Calculated properties

Calculations on the first-formed intermediate en route to Si-N bond rupture when HF attacks Si(NH2)3-NH2 (a cluster representing silicon nitride) in water (2 further explicit waters, etchant at 1 mol/L, associative path; at this point: adduct) with ωB97M-V/SMD//B3LYP-D4 yield a bond order (Wiberg) of the Si–N linkage to the departing fragment of 0.73, an IAO net charge q(Si) of the central atom of 1.78 e, a leaving N atom charge (IAO) of -1.01 e and a WBI(Si–F, new bond) of 0.49.
With ωB97M-V/SMD//B3LYP-D4, we obtain for the second transition state in the aqueous cleavage of the Si-N bond of Si(NHSiH3)(NH2)2-NH2 (a cluster model of silicon nitride) by F⁻ with NH4⁺ (3 further explicit waters, etchant at 1 mol/L, its parts already together, associative path; at this point: Si-N breaks) a bond order (Wiberg) of the Si–N linkage to the departing fragment of 0.12, an IAO net charge q(Si) of the central atom of 1.83 e and a leaving N atom charge (IAO) of -0.83 e.
With ωB97M-V/SMD//B3LYP-D4, we obtain for the second intermediate in the aqueous cleavage of the Si-N bond of SiH(OH)2-NHSiH3 (a cluster model of silicon nitride) by HF2⁻ with NH4⁺ (3 further explicit waters, etchant at 1 mol/L, its parts already together, associative path; at this point: adduct) a bond order (Wiberg) of the Si–N linkage to the departing fragment of 0.39, an IAO net charge q(Si) of the central atom of 1.65 e, a leaving N atom charge (IAO) of -0.95 e and a WBI(Si–F, new bond) of 0.51.
With ωB97M-V/SMD//B3LYP-D4, we obtain for the SiF3-NHCH3 cluster model of SiCN at the third transition state of silicon–nitrogen bond scission by OH⁻ in water (3 further explicit waters, etchant at 1 mol/L, associative path; at this point: 3 H transfers) a bond order (Wiberg) of the Si–N linkage to the departing fragment of 0.52, an IAO net charge q(Si) of the central atom of 1.99 e and a leaving N atom charge (IAO) of -0.67 e.
Calculations on the third intermediate along the aqueous H2F3⁻ etching pathway of silicon nitride, modeled as Si-N bond cleavage in the Si(NH2)F2-NHSiH3 cluster (3 further explicit waters, etchant at 1 mol/L, associative path; at this point: adduct) with ωB97M-V/SMD//B3LYP-D4 yield a bond order (Wiberg) of the Si–N linkage to the departing fragment of 0.68, an IAO net charge q(Si) of the central atom of 1.89 e, a leaving N atom charge (IAO) of -1.19 e and a WBI(Si–O, new bond) of 0.39.
With ωB97M-V/SMD//B3LYP-D4, we obtain for the second transition state in the aqueous cleavage of the Si-N bond of Si(NHSiH3)2(NH2)-NHSiH3 (a cluster model of silicon nitride) by water (helped by NH3) (3 further explicit waters, etchant at 1 mol/L, associative path; at this point: H transfer) a bond order (Wiberg) of the Si–N linkage to the departing fragment of 0.67, an IAO net charge q(Si) of the central atom of 1.69 e and a leaving N atom charge (IAO) of -1.16 e.
Calculations on the third intermediate in the aqueous cleavage of the Si-N bond of SiF3-N(CH3)SiH3 (a cluster model of SiCN) by F⁻ (3 further explicit waters, etchant at 1 mol/L, associative path; at this point: adduct) with ωB97M-V/SMD//B3LYP-D4 yield a bond order (Wiberg) of the Si–N linkage to the departing fragment of 0.39, an IAO net charge q(Si) of the central atom of 1.95 e, a leaving N atom charge (IAO) of -0.78 e and a WBI(Si–O, new bond) of 0.58.
Calculations on the intermediate in the aqueous cleavage of the Si-N bond of SiH3-NHSiH3 (a cluster model of hydrogen-rich nitride or polysilazane) by H3PO4 (3 further explicit waters, etchant at 1 mol/L, associative path; at this point: adduct) with ωB97M-V/SMD//B3LYP-D4 yield a bond order (Wiberg) of the Si–N linkage to the departing fragment of 0.34, an IAO net charge q(Si) of the central atom of 0.95 e, a leaving N atom charge (IAO) of -0.95 e and a WBI(Si–O, new bond) of 0.49.
Calculations on the third intermediate in the aqueous cleavage of the Si-N bond of SiF3-N(SiH3)2 (a cluster model of silicon nitride) by water (4 further explicit waters, in pure water, associative path; at this point: adduct) with ωB97M-V/SMD//B3LYP-D4 yield a bond order (Wiberg) of the Si–N linkage to the departing fragment of 0.42, an IAO net charge q(Si) of the central atom of 1.99 e, a leaving N atom charge (IAO) of -1.11 e and a WBI(Si–O, new bond) of 0.74.
Calculations on the first intermediate in the aqueous cleavage of the Si-N bond of SiF3-N(SiH3)2 (a cluster model of silicon nitride) by H2O2 (keeping its O-O bond) (3 further explicit waters, etchant at 1 mol/L, associative path; at this point: adduct) with ωB97M-V/SMD//B3LYP-D4 yield a bond order (Wiberg) of the Si–N linkage to the departing fragment of 0.75, an IAO net charge q(Si) of the central atom of 1.97 e, a leaving N atom charge (IAO) of -1.33 e and a WBI(Si–O, new bond) of 0.57.
Calculations on the third intermediate in the aqueous cleavage of the Si-N bond of Si(OH)3-NHSiH3 (a cluster model of silicon nitride) by F⁻ (6 further explicit waters, etchant at 1 mol/L, associative path; at this point: adduct) with ωB97M-V/SMD//B3LYP-D4 yield a bond order (Wiberg) of the Si–N linkage to the departing fragment of 0.32, an IAO net charge q(Si) of the central atom of 1.85 e, a leaving N atom charge (IAO) of -0.94 e and a WBI(Si–F, new bond) of 0.50.
With ωB97M-V/SMD//B3LYP-D4, we obtain for INT2 on the aqueous-phase pathway for Si–N bond breaking by HF in the SiF3-NHSiH3 cluster model of silicon nitride (1 further explicit water, etchant at 1 mol/L, associative path; at this point: adduct) a bond order (Wiberg) of the Si–N linkage to the departing fragment of 0.47, an IAO net charge q(Si) of the central atom of 2.07 e and a leaving N atom charge (IAO) of -0.96 e.
Calculations on the second transition state in the aqueous cleavage of the Si-N bond of Si(OPO(OH)2)(OH)2-NHSiH3 (a cluster model of nitride in phosphoric acid) by HF with H3PO4 (3 further explicit waters, etchant at 1 mol/L, its parts already together, associative path; at this point: Si-F forms and H transfer) with ωB97M-V/SMD//B3LYP-D4 yield a bond order (Wiberg) of the Si–N linkage to the departing fragment of 0.47, an IAO net charge q(Si) of the central atom of 1.84 e, a leaving N atom charge (IAO) of -0.93 e and a bond order (Wiberg) of the nascent Si–F bond of 0.10.
With ωB97M-V/SMD//B3LYP-D4, we obtain for TS1 of Si(CH3)(OH)2-NHSiH3 + H2O (Si–N scission, NH3-assisted, aqueous, SiCN cluster model) (3 further explicit waters, etchant at 1 mol/L, associative path; at this point: Si-O forms and H transfer) a bond order (Wiberg) of the Si–N linkage to the departing fragment of 0.76, an IAO net charge q(Si) of the central atom of 1.72 e, a leaving N atom charge (IAO) of -1.18 e and a bond order (Wiberg) of the nascent Si–O bond of 0.35.
Calculations on the first intermediate on the HF2⁻ route, with NH4⁺, for aqueous cleavage of the Si–N bond of Si(CH3)2(NH2)–NHSiH3 (cluster model of SiCN) (3 further explicit waters, etchant at 1 mol/L, its parts already together, associative path; at this point: adduct) with ωB97M-V/SMD//B3LYP-D4 yield a bond order (Wiberg) of the Si–N linkage to the departing fragment of 0.75, an IAO net charge q(Si) of the central atom of 1.63 e, a leaving N atom charge (IAO) of -1.16 e and a WBI(Si–F, new bond) of 0.45.
Calculations on the third intermediate along the aqueous HF2⁻ etching pathway of silicon nitride, modeled as Si-N bond cleavage in the SiF3-NHSiH3 cluster (2 further explicit waters, etchant at 1 mol/L, associative path; at this point: adduct) with ωB97M-V/SMD//B3LYP-D4 yield a bond order (Wiberg) of the Si–N linkage to the departing fragment of 0.42, an IAO net charge q(Si) of the central atom of 1.97 e, a leaving N atom charge (IAO) of -0.94 e and a WBI(Si–O, new bond) of 0.50.
With ωB97M-V/SMD//B3LYP-D4, we obtain for the first intermediate in the aqueous cleavage of the Si-N bond of SiF3-NHCH3 (a cluster model of SiCN) by HF2⁻ (3 further explicit waters, etchant at 1 mol/L, associative path; at this point: adduct) a bond order (Wiberg) of the Si–N linkage to the departing fragment of 0.75, an IAO net charge q(Si) of the central atom of 1.99 e and a leaving N atom charge (IAO) of -0.86 e.
With ωB97M-V/SMD//B3LYP-D4, we obtain for the third transition state in the aqueous cleavage of the Si-N bond of SiF3-NHSi(NH2)3 (a cluster model of silicon nitride) by OH⁻ (3 further explicit waters, etchant at 1 mol/L, associative path; at this point: H transfer) a bond order (Wiberg) of the Si–N linkage to the departing fragment of 0.40, an IAO net charge q(Si) of the central atom of 1.97 e and a leaving N atom charge (IAO) of -0.96 e.
Calculations on the second transition state in the aqueous cleavage of the Si-N bond of SiF-NH at a corner of the cage Si4(NH)6, whose other corners bear H (a cluster model of silicon nitride) by F⁻ (3 further explicit waters, etchant at 1 mol/L, associative path; at this point: H transfer) with ωB97M-V/SMD//B3LYP-D4 yield a bond order (Wiberg) of the Si–N linkage to the departing fragment of 0.69 and a leaving N atom charge (IAO) of -1.18 e.
With ωB97M-V/SMD//B3LYP-D4, we obtain for the Si(OH)F2-NHSiH3 cluster (model of silicon nitride) at the second transition state of aqueous Si-N cleavage by H3PO4 with H3O⁺ (3 further explicit waters, etchant at 1 mol/L, its parts already together, associative path; at this point: H transfer) a bond order (Wiberg) of the Si–N linkage to the departing fragment of 0.65, an IAO net charge q(Si) of the central atom of 1.95 e and a leaving N atom charge (IAO) of -1.11 e.
Calculations on the fifth transition state in the aqueous cleavage of the Si-N bond of Si(NH2)2(OH)-N(SiH3)2 (a cluster model of silicon nitride) by HF with HCl (3 further explicit waters, etchant at 1 mol/L, its parts already together, associative path; at this point: H transfer) with ωB97M-V/SMD//B3LYP-D4 yield a bond order (Wiberg) of the Si–N linkage to the departing fragment of 0.53, an IAO net charge q(Si) of the central atom of 1.79 e and a leaving N atom charge (IAO) of -1.24 e.
Calculations on the second saddle point on the pathway for aqueous-phase Si–N cleavage by NH3 in a Si(NHSiH3)3–NH2 cluster representing silicon nitride (3 further explicit waters, etchant at 1 mol/L, associative path; at this point: H transfer) with ωB97M-V/SMD//B3LYP-D4 yield a bond order (Wiberg) of the Si–N linkage to the departing fragment of 0.53, an IAO net charge q(Si) of the central atom of 1.69 e and a leaving N atom charge (IAO) of -0.90 e.
Calculations on the second intermediate in the aqueous cleavage of the Si-N bond of SiF3-N(CH3)SiH3 (a cluster model of SiCN) by water (helped by H3PO4) (3 further explicit waters, etchant at 1 mol/L, associative path; at this point: adduct) with ωB97M-V/SMD//B3LYP-D4 yield a bond order (Wiberg) of the Si–N linkage to the departing fragment of 0.47, an IAO net charge q(Si) of the central atom of 2.00 e, a leaving N atom charge (IAO) of -0.80 e and a WBI(Si–O, new bond) of 0.64.
With ωB97M-V/SMD//B3LYP-D4, we obtain for the third transition state in the aqueous cleavage of the Si-N bond of Si(OH)3-NHSi(NH2)3 (a cluster model of silicon nitride) by HF with H3O⁺ (3 further explicit waters, etchant at 1 mol/L, its parts already together, associative path; at this point: Si-N breaks) a bond order (Wiberg) of the Si–N linkage to the departing fragment of 0.23, an IAO net charge q(Si) of the central atom of 1.93 e and a leaving N atom charge (IAO) of -0.98 e.
Calculations on the second transition state in the aqueous cleavage of the Si-N bond of Si(OSiH3)2(NH2)-NHSiH3 (a cluster model of silicon oxynitride) by water (helped by NH3) (3 further explicit waters, etchant at 1 mol/L, associative path; at this point: H transfer) with ωB97M-V/SMD//B3LYP-D4 yield a bond order (Wiberg) of the Si–N linkage to the departing fragment of 0.78, an IAO net charge q(Si) of the central atom of 1.78 e and a leaving N atom charge (IAO) of -1.17 e.
Calculations on the second saddle point on the pathway for aqueous-phase Si–N cleavage by HF in a SiF3–N(SiH3)2 cluster representing silicon nitride (4 further explicit waters, etchant at 1 mol/L, associative path; at this point: H transfer) with ωB97M-V/SMD//B3LYP-D4 yield a bond order (Wiberg) of the Si–N linkage to the departing fragment of 0.60, an IAO net charge q(Si) of the central atom of 2.02 e and a leaving N atom charge (IAO) of -1.20 e.
With ωB97M-V/SMD//B3LYP-D4, we obtain for the fourth intermediate in the aqueous cleavage of the Si-N bond of Si(CH3)(NH2)2-NHSiH3 (a cluster model of SiCN) by two HF (3 further explicit waters, etchant at 1 mol/L, its parts already together, associative path; at this point: adduct) a bond order (Wiberg) of the Si–N linkage to the departing fragment of 0.44, an IAO net charge q(Si) of the central atom of 1.75 e and a leaving N atom charge (IAO) of -0.96 e.
With ωB97M-V/SMD//B3LYP-D4, we obtain for the first transition state in the aqueous cleavage of the Si-N bond of SiF3-NHSiH3 (a cluster model of silicon nitride) by HF2⁻ (1 further explicit water, etchant at 1 mol/L, associative path; at this point: Si-F forms) (remark: the vibrations don't confirm a saddle) a bond order (Wiberg) of the Si–N linkage to the departing fragment of 0.86, an IAO net charge q(Si) of the central atom of 2.07 e and a leaving N atom charge (IAO) of -1.23 e.
Calculations on the first transition state in the aqueous cleavage of the Si-N bond of Si(NH2)(OH)2-N(SiH3)2 (a cluster model of silicon nitride) by H2PO4⁻ (3 further explicit waters, etchant at 1 mol/L, associative path; at this point: Si-O forms) with ωB97M-V/SMD//B3LYP-D4 yield a bond order (Wiberg) of the Si–N linkage to the departing fragment of 0.74, an IAO net charge q(Si) of the central atom of 1.84 e, a leaving N atom charge (IAO) of -1.34 e and a bond order (Wiberg) of the nascent Si–O bond of 0.14.
Calculations on intermediate no. 3 in the hydrolytic cleavage, with H3PO4 assistance, of the Si-N bond of Si(NHSiH3)(NH2)2-NH2, a silicon-nitride cluster model, in water (3 further explicit waters, etchant at 1 mol/L, associative path; at this point: adduct) with ωB97M-V/SMD//B3LYP-D4 yield a bond order (Wiberg) of the Si–N linkage to the departing fragment of 0.46, an IAO net charge q(Si) of the central atom of 1.74 e, a leaving N atom charge (IAO) of -0.77 e and a WBI(Si–O, new bond) of 0.70.
With ωB97M-V/SMD//B3LYP-D4, we obtain for the third transition state in the aqueous cleavage of the Si-N bond of Si(SiH3)(NH2)2-NHSiH3 (a cluster model of silicon-rich nitride) by HF with H3O⁺ (3 further explicit waters, etchant at 1 mol/L, its parts already together, associative path; at this point: Si-F forms and 2 H transfers) a bond order (Wiberg) of the Si–N linkage to the departing fragment of 0.74, an IAO net charge q(Si) of the central atom of 1.38 e, a leaving N atom charge (IAO) of -1.19 e and a bond order (Wiberg) of the nascent Si–F bond of 0.17.
With ωB97M-V/SMD//B3LYP-D4, we obtain for the fourth transition state (TS4) of NH2O⁻ attack on the Si-N bond of the silicon nitride model cluster Si(NHSiH3)3-NH2 in water (3 further explicit waters, etchant at 1 mol/L, associative path; at this point: Si-N breaks) a bond order (Wiberg) of the Si–N linkage to the departing fragment of 0.15.